Computed values

With DD-RSH-CAM, we obtain for substitutional calcium on the silicon site (Ca_Si) in ordered Ge0.25Si0.75 in P-4m2 (ordered alloy, host site 2g (neighbors: 2 × Si, 2 × Ge, ⟨d⟩ = 2.38 Å)) (remark: may be too deep; a charge may not be stable; this method missed its lab check) a (-1/-2) thermodynamic transition level below the conduction band edge of 0.11 eV.
Calculations on the band of the Al-O stretch of OH bonded to two Al (5 modes per cell) at the reacting site before the step O-H* + O-HfCl3* → (O)2HfCl2* + HCl (earlier: HfCl4 binds at O-H and loses Cl as HCl) on hydroxyl-covered (0001) face of alpha-Al2O3 with 15.3 bridged OH groups/nm² (computational cell 1.4 nm² in area) with GGA-PBEsol (remark: not checked against measurements; less sure, as it couples to atoms that were held) yield an IR band intensity per simulation cell (electric field along the surface normal) of 18 km/mol.
Calculations on GaSb (F-43m) with Be on 3.12% of the Ga sites (5.5×10²⁰ cm⁻³) (periodic array of neutral dopants, at the undoped r2SCAN+rVV10 lattice, site symmetry -43m) with r²SCAN (remark: not checked against measurements) yield an interatomic distance from Be averaged over its first nearest neighbors (1NN) of 2.471 Å, a distance of Be from the ideal lattice position of 0.00 Å and an average nearest-neighbor distance of the replaced atom in the undoped crystal of 2.643 Å.
Calculations on the titanium–yttrium complex (Ti_Hf–Y_Hf) in ferroelectric orthorhombic hafnium(IV) oxide (charge 0, spin 1/2, about C1 symmetry, nucleus: Hf with 7 O at 2.03 to 2.25 Å, 2.25 Å from the atom with the most spin) with r2SCAN on HSE06 geometries (remark: hardly checked against measurements for such a metal; a lower, rearranged state exists; the electron may be partly the host's own; the isotropic part lacks core polarization) yield an isotropic hyperfine coupling constant of ¹⁷⁷Hf of -10.4 MHz and a dipolar ¹⁷⁷Hf hyperfine coupling constant T (A∥ = a_iso + 2T) of 0.24 MHz.